{"formula": "GaMo3N5", "sg": "Cm", "xc": "r2SCAN", "atomic volume [Å3/atom]": 10.4}
{"formula": "LiCuTe", "sg": "F-43m", "xc": "r²SCAN+rVV10", "atomic volume [Å3/atom]": 18.6}
{"formula": "Mn2CoGeN", "sg": "P4/mmm", "xc": "r2SCAN", "atomic volume [Å3/atom]": 12.1}
{"formula": "Nb11O13", "sg": "P4/mmm", "xc": "r2SCAN", "atomic volume [Å3/atom]": 12.4}
{"formula": "Sn3SbAs", "sg": "C2/c", "xc": "r²SCAN+rVV10", "atomic volume [Å3/atom]": 27.1}
{"formula": "Ba6Si", "sg": "Cmcm", "xc": "r2SCAN", "atomic volume [Å3/atom]": 55.5}
{"formula": "CoNiIr3In2", "sg": "Pm", "xc": "r2SCAN", "atomic volume [Å3/atom]": 16.1}
{"formula": "KTmAgO2", "sg": "R3m", "xc": "r2SCAN", "atomic volume [Å3/atom]": 18.2}
{"formula": "LaTi3O6", "sg": "P2_1/c", "xc": "r²SCAN+U", "atomic volume [Å3/atom]": 12.1}
{"formula": "SiB2P2", "sg": "I4_1md", "xc": "r2SCAN", "atomic volume [Å3/atom]": 13.1}
{"formula": "Cu5FeAlRh5O13", "sg": "P3m1", "xc": "r²SCAN+U", "atomic volume [Å3/atom]": 11.4}
{"formula": "Sr2IrSiSe6", "sg": "P-1", "xc": "r2SCAN", "atomic volume [Å3/atom]": 27.6}
{"formula": "MgZrAs2Se6", "sg": "P2_1/c", "xc": "r²SCAN+rVV10", "atomic volume [Å3/atom]": 25.4}
{"formula": "SrCrSb", "sg": "P4/nmm", "xc": "r²SCAN+rVV10", "atomic volume [Å3/atom]": 27.2}
{"formula": "Bi3Os3O11", "sg": "Pn-3", "xc": "r2SCAN", "atomic volume [Å3/atom]": 12.0}
{"formula": "Zn3HfS5", "sg": "Pm", "xc": "r²SCAN+rVV10", "atomic volume [Å3/atom]": 20.3}